rhombohedral Pt₂CoSc₄ (space group R3̄m, No. 166)
functional: r2SCAN
calculated energy gap including spin-orbit interaction: 0.00 eV

cubic AuAgCs₂Cl₆ (space group Fm3̄m, No. 225)
functional: HSE06
calculated energy gap including spin-orbit interaction: 0.00 eV

orthorhombic Ir₄Mg₄La₃ (space group Immm, No. 71)
functional: r2SCAN
calculated energy gap including spin-orbit interaction: 0.00 eV

rhombohedral Au₂Li₂KAs₂ (space group R3̄m, No. 166)
functional: r2SCAN
calculated energy gap including spin-orbit interaction: 0.00 eV

tetragonal PtNi₃La₂P₄ (space group P4̄m2, No. 115)
functional: HSE06
calculated energy gap including spin-orbit interaction: 0.00 eV

monoclinic Bi₂In₂Au₂Rh (space group C2/m, No. 12)
functional: r2SCAN
calculated energy gap including spin-orbit interaction: 0.00 eV

FrInTe (space group Cmcm)
functional: r2SCAN+rVV10
calculated energy gap including spin-orbit interaction: 0.00 eV

Ba2MgIn2Sb4 (space group C2/m)
functional: r2SCAN+rVV10
calculated energy gap including spin-orbit interaction: 0.00 eV